Calculated properties

DFT (r2SCAN) gives YCu9Si2 (I4_1/amd, No. 141) an Im ε_inter at ħω = 3 eV of 12 and an Im ε_inter at ħω = 5 eV of 7.1. DFT (r2SCAN) gives CaMg3Ni2 (P6/mmm, No. 191) an Im ε_inter at ħω = 3 eV of 7.0 and an Im ε_inter at ħω = 5 eV of 2.8. DFT (r2SCAN) predicts that antiperovskite Tb3AlC has an Im ε_inter at ħω = 3 eV of 13 and an Im ε_inter at ħω = 5 eV of 5.8. DFT (r2SCAN) predicts that NbNiCu (Imm2, No. 44) has an Im ε_inter at ħω = 0.5 eV of 30, an Im ε_inter at ħω = 0.75 eV of 29, an Im ε_inter at ħω = 1 eV of 34, an Im ε_inter at ħω = 1.25 eV of 33, an Im ε_inter at ħω = 1.5 eV of 33 and an Im ε_inter at ħω = 2 eV of 23. DFT (r2SCAN) predicts that ZrIr4Zn2Ga (P4/mmm, No. 123) has an Im ε_inter at ħω = 0.5 eV of 23, an Im ε_inter at ħω = 0.75 eV of 17, an Im ε_inter at ħω = 1 eV of 15, an Im ε_inter at ħω = 1.25 eV of 16, an Im ε_inter at ħω = 1.5 eV of 18 and an Im ε_inter at ħω = 2 eV of 16. DFT (r2SCAN) gives ZrFe4B4 (P4_2/nmc, No. 137) an Im ε_inter at ħω = 3 eV of 15 and an Im ε_inter at ħω = 5 eV of 9.6. DFT (r2SCAN) gives La2ScPt3Ge4 (P-4m2, No. 115) an Im ε_inter at ħω = 0.5 eV of 61, an Im ε_inter at ħω = 0.75 eV of 29, an Im ε_inter at ħω = 1 eV of 20, an Im ε_inter at ħω = 1.25 eV of 19, an Im ε_inter at ħω = 1.5 eV of 18 and an Im ε_inter at ħω = 2 eV of 15. DFT (r2SCAN) predicts that BaCa2Ga2 (I4/mmm, No. 139) has an Im ε_inter at ħω = 3 eV of 6.1 and an Im ε_inter at ħω = 5 eV of 5.7. DFT (r2SCAN) gives Pd12PtSb3 (P4/mmm, No. 123) an Im ε_inter at ħω = 3 eV of 12 and an Im ε_inter at ħω = 5 eV of 6.0. DFT (r2SCAN) gives La2Rh4CuSn3 (P-4m2, No. 115) an Im ε_inter at ħω = 0.5 eV of 74, an Im ε_inter at ħω = 0.75 eV of 44, an Im ε_inter at ħω = 1 eV of 36, an Im ε_inter at ħω = 1.25 eV of 26, an Im ε_inter at ħω = 1.5 eV of 20 and an Im ε_inter at ħω = 2 eV of 17. DFT (r2SCAN) gives Th5AsS4 (Immm, No. 71) an Im ε_inter at ħω = 3 eV of 2.5 and an Im ε_inter at ħω = 5 eV of 5.0. DFT (r2SCAN) predicts that TiMnCu4Al2 (P4/mmm) has an Im ε_inter at ħω = 3 eV of 13 and an Im ε_inter at ħω = 5 eV of 12.